Calculated properties

monoclinic Na₄GaI₅ (sodium gallium iodide) in #12, (1 0 0) surface, 6.6 Å film by DFT-r2SCAN → calculated bandgap energy 2.94 eV